* near-interface Si dangling bond with two Si and one O back-bonds at SiO2 on Si-strained Si0.75Ge0.25(001), 0.7 Å into the Si0.75Ge0.25 from interface 2, total charge 0, reaction: Si-H + HF → Si-F + H2: r²SCAN + transition-state theory with a kT/h prefactor (remark: one path at one site in one model; an end point may not be fully relaxed; not checked against measurements) log10 of the forward rate constant (s⁻¹) from the ZPE-corrected barrier at 125 °C -1.2, log10 of the forward rate constant (s⁻¹) from the ZPE-corrected barrier at 400 °C 4.8
* unsaturated bond on a Si atom bonded to three other Si atoms, close to the interface of SiO2 on Si(001), 0.7 Å into the Si from interface 2, total charge +1, reaction: Si-H + H on an anion → bare Si + H2: HSE06 + transition-state theory with a kT/h prefactor (remark: one path at one site in one model; an end point may not be fully relaxed; the reactants have a lower arrangement; this method missed its lab check) log10 of the forward rate constant (s⁻¹) from the ZPE-corrected barrier at 125 °C 9.6, log10 of the forward rate constant (s⁻¹) from the ZPE-corrected barrier at 400 °C 11.2
* Si-centred dangling bond with mixed Si₂Ge back-bonding in HfO2/SiO2/Si0.5Ge0.5(001) strained to Si, 0.6 Å into the Si0.5Ge0.5 from interface 4, the lower (001) face of Si0.5Ge0.5 against SiO2, total charge 0, reaction: Si• + H2 → Si-H + H: LC-ωPBE + transition-state theory with a kT/h prefactor (remark: one path at one site in one model; the released atom ends up bonded, not free; more than one step, with one saddle converged; the same calculation in HSE06 missed its lab check) log10 of the forward rate constant (s⁻¹) from the ZPE-corrected barrier at 125 °C 1.7, log10 of the forward rate constant (s⁻¹) from the ZPE-corrected barrier at 400 °C 6.5
* threefold-coordinated Ga atom with one dangling bond and three N neighbours, near the interface between Si3N4 and the polar faces of GaN, 0.6 Å into the GaN from interface 1, the Ga face, (0001), of GaN against Si3N4, total charge 0, reaction: Ga-H + H′2 → Ga-H′ + HH′: RPBE + transition-state theory with a kT/h prefactor (remark: one path at one site in one model; the H2 is bound to the site; not checked against measurements) log10 of the forward rate constant (s⁻¹) from the ZPE-corrected barrier at 125 °C 2.5, log10 of the forward rate constant (s⁻¹) from the ZPE-corrected barrier at 400 °C 7.0